DFT results

Au2CuIn [P4/mmm, no. 123] | PET-MAD-S 1.6 (machine-learned potential) | E_form -0.08 eV per atom
Pd4GeSi [P-6m2] | r²SCAN+rVV10 (remark: doubtful: it includes the strain energy of another functional's geometry) | E_form -0.43 eV per atom
SnC3Si [R3m, no. 160] | DFT (LDA) | E_form 0.78 eV per atom
HfZr5N6 [P2/m, no. 10] | DFT-PBEsol | E_form -1.93 eV per atom
ErNi4As2 [P42/mnm, no. 136] | DFT-PBE | E_form -0.62 eV per atom
NaRu3Si2 [P6/mmm, no. 191] | DFT-PBE (remark: doubtful: it includes the strain energy of another functional's geometry) | E_form -0.02 eV per atom
Ti6CN5 [C2/m, no. 12] | DFT-PBEsol | E_form -1.80 eV per atom
PbCaZrNbO6 [F-43m] | DFT-PBEsol | E_form -2.67 eV per atom
FeCo4Ni [P3m1, no. 156] | optB88-vdW | E_form 0.01 eV per atom
Hf2ZrMoN4 [P-6m2, no. 187], P-6m2 ordering, 14% unlike pairs | TPSS (remark: doubtful: it includes the strain energy of another functional's geometry) | E_form -1.15 eV per atom
ScVGe4 [F222, no. 22] | SevenNet-0 (machine-learned potential) | E_form -0.34 eV per atom
SrSn2 [P4332, no. 212] | PBE+D3(BJ) (remark: doubtful: it includes the strain energy of another functional's geometry) | E_form -0.42 eV per atom